BeSO4 (space group I-4); PBEsol; heat of formation: -1.96 eV/atom; vs expt.: formation enthalpy -288.05 kcal/mol (α, 298 K)
tetragonal NiSi₂Ta (space group No. 139), at 7.5 GPa; MACE-MPA-0 (machine-learned potential); atomic volume: 13.0 Å^3/atom
orthorhombic KO₆ScZr₂ (space group No. 38); r2SCAN; computed lowest direct band-gap energy E_dir: 4.181 eV
trigonal AgSbSeTe (space group No. 156), +2% biaxial strain in the (0001) plane; MACE-MPA-0 (machine-learned potential); lowest q = 0 optical phonon frequency ν_opt (minus sign if imaginary): 38.75 1/cm
orthorhombic AgMo (space group No. 65), +3% uniaxial strain along [100], other dimensions held; AM05; electronic density of states near the Fermi level (within about 0.2 eV): 0.712 states/eV per atom; average Fermi velocity: 5.454 10⁵ m/s; total energy per atom referenced to zero strain: 10.79 meV per atom; σ (uniaxial, tension positive): 6.641 GPa
hexagonal CNa₆Se (space group No. 187); PBEsol; electronic density of states near the Fermi level (within about 0.2 eV): 0.219 states/eV per atom
cubic BN, -2.4% uniaxial strain along [110]; PBE; lowest q = 0 optical phonon frequency ν_opt (minus sign if imaginary): 1021 1/cm; orientationally averaged electronic relative permittivity εr,∞: 4.601; vs expt.: unstrained BN (cubic, F-43m): electronic permittivity 4.5 (300 K)
MgCd2STe2 (space group Imm2), +3% biaxial strain in the (100) plane; PET-OMat-S (machine-learned potential); total energy per atom referenced to zero strain: 11.11 meV per atom; average in-plane normal stress (+ tensile, − compressive): 1.859 GPa
8H-CSi (space group No. 186), +3% biaxial strain in the (0001) plane; BLYP; total energy per atom referenced to zero strain: 29.96 meV per atom; average in-plane normal stress (+ tensile, − compressive): 14.19 GPa
RbAuBr3 (space group C2/m); HSE06; computed lowest direct band-gap energy E_dir: 1.341 eV
Ga2TeS (space group P-6m2), +1.5% biaxial strain in the (0001) plane; PBE+D3(BJ) (remark: doubtful: differences from other cells or methods may come from unequal k-meshes, smearings or other settings; without LO-TO splitting); top zone-centre optical mode: 298 1/cm
orthorhombic Co₂FeNi (space group No. 65), -0.5% biaxial strain in the (001) plane; PBE; electronic density of states near the Fermi level (within about 0.2 eV): 0.952 states/eV per atom; average Fermi velocity: 2.846 10⁵ m/s; spin polarization near EF: -68.21 %; largest atomic spin magnetic moment: 2.556 Bohr magnetons; total energy per atom referenced to zero strain: 0.817 meV per atom; average in-plane normal stress (+ tensile, − compressive): -1.837 GPa
monoclinic NbO₅Ta (space group No. 6), +2% uniaxial strain along [100]; PET-MAD-S 1.6 (machine-learned potential); total energy per atom referenced to zero strain: 2.848 meV per atom; σ (uniaxial, tension positive): 3.199 GPa
tetragonal TeTl (space group No. 140), +1% biaxial strain in the (100) plane; PBE (remark: doubtful); electronic density of states near the Fermi level (within about 0.4 eV): 0.268 states/eV per atom; total energy per atom referenced to zero strain: 0.950 meV per atom
Ni5Au2 (space group C2/m), -3% biaxial strain in the (001) plane, other dimensions held; EAM (force field); total energy per atom referenced to zero strain: 25.06 meV per atom; average in-plane normal stress (+ tensile, − compressive): -11.81 GPa
cubic Nb (space group No. 229); LDA; electronic density of states near the Fermi level (within about 0.2 eV): 1.543 states/eV per atom; average Fermi velocity: 5.524 10⁵ m/s